First-principles data

When manganese iron nitride (Mn3Fe2N3) in I4/mmm is calculated with r2SCAN meta-GGA, the average volume per atom is 10.4 Å^3/atom.
We ran Boltzmann equation in the hybrid HSE06 on UV(BO3)2 in R-3 (temperature: 300, grain: 50) and found that its average fractional linewidth Γ/ω at room temperature from the HSE06 phonon BTE is 1.83 % and its ratio of coherences' conductivity κ_C to total lattice thermal conductivity at room temperature (Boltzmann equation, HSE06) is 3.37 %.
We ran r2SCAN meta-GGA on Nb2TaCs3O6F6 in Pc and found that its ΔE vs. competing phases is 12 meV/atom.
We ran r2SCAN meta-GGA on protactinium niobium oxide (PaNbO5) in C2/m and found that its formation energy from the elements is -3.32 eV/atom.
When a (20-1)-oriented Ti2PoO6 surface in C2/c is calculated with r2SCAN meta-GGA (remark: perhaps lowered by a distortion), the surface energy is 0.70 J/m2.
When chalcopyrite SnMgP2 (temperature: 300) is calculated with r²SCAN+rVV10, the lattice contribution to the c-axis thermal conductivity at room temperature from Boltzmann transport theory at the r2SCAN level is 20.36 W/(m K).
We ran r2SCAN meta-GGA on ZnCdTeI2 in Imm2 and found that its formation energy from the elements is -0.64 eV/atom.
When lithium palladium arsenide (Li6Pd5As) in C2/m is calculated with r2SCAN meta-GGA, the electrical resistivity of a square nanowire 8 nm wide at room temperature (r2SCAN) is 16.3 μΩ cm.
We ran HSE06 hybrid DFT on calcium aluminum selenide (CaAl2Se4) in Cccm and found that its computed smallest direct gap is 4.06 eV.
When KGaSb4 in Pnma (temperature: 600, bands: hse06, carriers: electrons, doping: 19) is calculated with strained cells' levels (r²SCAN, without spin-orbit coupling), the deformation potential constant E_1 for electrons is 3.9 eV.
When tungsten rhenium carbide (WRe3C2) in P63/mmc is calculated with DFT (PBEsol), the magnetic moment per atom is 0.00 μB/atom.
We ran at 0 K, the Pockels tensor on Mo2V2LiNaO12 in P-1 and found that its largest linear electro-optic coefficient at constant strain is 0.00 pm/V, its constant-strain n³r normalised by the permittivity along the field for the most favourable direction is 0.00 pm/V and its max. n³r^S is 0.00 pm/V.
When Ga2CaGe2As2 in R-3m (temperature: 300) is calculated with Boltzmann equation in PET-MAD, on a structure that the potential relaxed and DFT didn't, the wave-like tunneling fraction of κ_L at room temperature from the Boltzmann transport equation with a machine learning potential is 2.06 %, the proportion of heat-carrying phonon scattering due to 4-phonon interactions at room temperature (Peierls-Boltzmann equation, machine-learning force field) is 6.0 %, the MLIP-BTE mean free path Λ_50 at 50% thermal conductivity accumulation at room temperature is 38.4 nm, the a-axis lattice thermal conductivity at room temperature (BTE, machine-learned potential) is 9.99 W/(m K), the lattice thermal conductivity along the b axis at room temperature from the Boltzmann transport equation with a machine-learning potential is 9.99 W/(m K) and the lattice thermal conductivity along the c axis at room temperature (BTE, MLIP) is 7.37 W/(m K).
When PtSiS in P213 is calculated with r2SCAN meta-GGA, the average volume per atom is 16.3 Å^3/atom.
When a (211)-oriented surface of Fe3Cu intermetallic in Fm-3m is calculated with r2SCAN meta-GGA, the surface energy is 2.27 J/m2.
When cesium lutetium cadmium selenide (CsLuCdSe3) in Cmcm is calculated with HSEsol, the magnetic moment per atom is 0.00 μB/atom.